DFT results

## Ti substituting for Co at the coincidence interface of B20 CoSi(001) with O-terminated α-quartz SiO2(0001), one solute atom per 1.54 nm², matched at 8:7 surface cells, rotated by 0°, SiO2 strained by 2.9% and 1.8%
r2SCAN results
remark: not checked against measurements; an idealized interface, with no sites tried inside the SiO2; the partner has distorted; r2SCAN probably overstates its magnetism; the host has moments that may be an artifact; the interface was relaxed in a higher electronic state
segregation energy from a substitutional site in bulk CoSi (negative if bound) (most stable site): -2.59 eV